Calculated properties

reaction in which H2O2 in water oxidizes the gallium–phosphorus bond of the GaP model cluster GaCl2(H2O)-PH2, 3 additional explicit water molecules, 1 M etchant, stepwise oxidation by r²SCAN-D4/SMD//B3LYP-D4 (remark: this method missed its lab check; B3LYP-D4 and ωB97M-V disagree, so the saddle may be misplaced; the metal has fewer neighbors than in many solids, so may react far more easily than its film; the metal may hold too few waters; ωB97M-V's barriers on metals are below measured ones) → log10 of the Eyring rate per bond in s⁻¹ (25 °C, 1 mol/L of etchant) 5.5